First-principles data

formula & space group & system & functional & remark & result \\
\hline
rhombohedral Sn$_{2}$Au$_{7}$Rb$_{4}$ & #166 & under biaxial strain of +1.5% in the (11$\bar{2}$0) plane & GGA-PBE & - & density of states within about 0.4 eV of the Fermi level 0.263 states/eV per atom; energy relative to the unstrained cell 2.062 meV/atom; mean in-plane stress, positive in tension 0.661 GPa \\
Zr2NbN3 & Fmmm & - & TPSS & - & density of states within about 0.4 eV of the Fermi level 0.403 states/eV per atom \\
cubic SrVO3 & Pm-3m & spins alternating (001) planes & GGA-PBE & - & density of states within about 0.4 eV of the Fermi level 0.341 states/eV per atom; energy relative to the ferromagnetic start -2.91 meV per V atom \\
monoclinic Ti$_{3}$NbO$_{8}$ & #12 & under biaxial strain of -1.2% in the (100) plane & GFN1-xTB (tight binding) & doubtful: the average over energy may be far from the value at the Fermi level itself, and can even change the other way & density of states within about 0.4 eV of the Fermi level 0.390 states/eV per atom \\
tetragonal TiTaHf$_{2}$O$_{8}$ & #115 & - & PBEsol+U & doubtful & density of states within about 0.4 eV of the Fermi level 0.228 states/eV per atom; spin polarisation near the Fermi level 44.78 % \\
hexagonal Mo$_{3}$WN$_{4}$ & #186 & +2% biaxial strain in (0001), no Poisson relaxation & DFT-LDA & - & density of states within about 0.4 eV of the Fermi level 0.396 states/eV per atom \\
monoclinic Mo$_{3}$NbN$_{4}$ & #12 & under biaxial strain of +1% in the (010) plane & GGA-PBE & - & density of states within about 0.4 eV of the Fermi level 0.455 states/eV per atom; energy relative to the unstrained cell 4.365 meV/atom; mean in-plane stress, positive in tension 6.784 GPa \\
monoclinic Co$_{4}$GeSi$_{3}$ & #4 & - & WC & - & density of states within about 0.4 eV of the Fermi level 0.620 states/eV per atom \\
orthorhombic NbZrHf$_{2}$O$_{8}$ & #25 & under biaxial strain of +1.2% in the (010) plane & GGA-PBE & doubtful & density of states within about 0.4 eV of the Fermi level 0.262 states/eV per atom \\
PbNbCSn & P3m1 & - & rev-vdW-DF2 & - & density of states within about 0.4 eV of the Fermi level 0.529 states/eV per atom \\
rhombohedral Zn$_{4}$CdCuO$_{6}$ & #146 & - & DFT-LDA & doubtful & density of states within about 0.4 eV of the Fermi level 0.321 states/eV per atom; spin polarisation near the Fermi level -59.12 % \\
tetragonal NiCoIr$_{10}$Mg$_{4}$B$_{4}$ & #83 & under biaxial strain of -3.6% in the (001) plane & DFT-LDA & - & density of states within about 0.4 eV of the Fermi level 0.656 states/eV per atom; spin polarisation near the Fermi level -8.73 %; largest spin moment on one atom 1.392 μB \\
monoclinic Si$_{7}$C$_{6}$Ge & #8 & under 8 GPa & r²SCAN & - & density of states within about 0.4 eV of the Fermi level 0.143 states/eV per atom \\
rhombohedral Co$_{3}$Ta & #166 & - & r²SCAN & - & density of states within about 0.4 eV of the Fermi level 0.872 states/eV per atom \\
orthorhombic Nb$_{2}$HfPb$_{3}$O$_{9}$ & #65 & under biaxial strain of +2.4% in the (001) plane & r²SCAN & - & density of states within about 0.4 eV of the Fermi level 0.307 states/eV per atom; mean in-plane stress, positive in tension 8.002 GPa \\
trigonal Ga$_{4}$In$_{2}$NSb$_{5}$ & #156 & - & DFT-LDA & - & density of states within about 0.4 eV of the Fermi level 0.203 states/eV per atom \\
tetragonal SrAsNO$_{2}$ & #140 & in the SrSbNO$_{2}$ lattice & r²SCAN & doubtful & density of states within about 0.4 eV of the Fermi level 0.389 states/eV per atom \\
monoclinic Ti$_{5}$ZrN$_{6}$ & #12 & uniaxial [010] strain of +2.4% & GGA-PBE & - & density of states within about 0.4 eV of the Fermi level 0.403 states/eV per atom \\
tetragonal potassium trifluorocobaltate(II) (KCoF$_{3}$) & #123 & uniaxial [110] strain of +1.6% & DFT-LDA & doubtful & density of states within about 0.4 eV of the Fermi level 0.695 states/eV per atom \\
rhombohedral Ta$_{3}$HfO$_{8}$ & #148 & - & GGA-PBEsol & - & density of states within about 0.4 eV of the Fermi level 0.649 states/eV per atom \\
hexagonal MoWV$_{2}$S$_{8}$ & #187 & under biaxial strain of -0.75% in the (0001) plane & RPBE & - & density of states within about 0.4 eV of the Fermi level 0.275 states/eV per atom; spin polarisation near the Fermi level -18.84 %; largest spin moment on one atom 0.699 μB \\
orthorhombic FeMgO$_{2}$ & #47 & under biaxial strain of -0.5% in the (001) plane & GGA-PBEsol & doubtful & density of states within about 0.4 eV of the Fermi level 0.695 states/eV per atom \\
pyrite-type PtSb2 & Pa-3 & - & r2SCAN+rVV10 & - & density of states within about 0.4 eV of the Fermi level 0.138 states/eV per atom \\
tetragonal Sn$_{7}$Ir$_{5}$ & #107 & -4.5% biaxial strain in (001), no Poisson relaxation & WC & - & density of states within about 0.4 eV of the Fermi level 0.295 states/eV per atom \\
trigonal Pb$_{3}$Co$_{6}$TiSi$_{3}$ & #156 & - & r²SCAN & - & density of states within about 0.4 eV of the Fermi level 0.803 states/eV per atom \\
orthorhombic Nb$_{7}$ZrN$_{8}$ & #65 & - & GGA-PBEsol & - & density of states within about 0.4 eV of the Fermi level 0.452 states/eV per atom \\
monoclinic Mo$_{2}$TiWSe$_{8}$ & #6 & - & GGA-PBE & - & density of states within about 0.4 eV of the Fermi level 0.423 states/eV per atom \\
trigonal Zr$_{4}$Hf$_{2}$CB$_{5}$ & #156 & uniaxial [0001] strain of -3% & GGA-PBE & - & density of states within about 0.4 eV of the Fermi level 0.503 states/eV per atom \\
monoclinic Si$_{2}$GeSn & #8 & - & r2SCAN+rVV10 & - & density of states within about 0.4 eV of the Fermi level 0.099 states/eV per atom \\
hexagonal Mo$_{5}$W$_{3}$N$_{8}$ & #187 & under 8 GPa & optB88-vdW & - & density of states within about 0.4 eV of the Fermi level 0.385 states/eV per atom \\
trigonal Mo$_{5}$HfCN$_{5}$ & #156 & under biaxial strain of -1.5% in the (0001) plane & GGA-PBEsol & - & density of states within about 0.4 eV of the Fermi level 0.403 states/eV per atom \\
orthorhombic MoWNb$_{2}$S$_{8}$ & #25 & uniaxial [100] strain of +2% & PBE+D3(BJ) & doubtful & density of states within about 0.4 eV of the Fermi level 0.440 states/eV per atom \\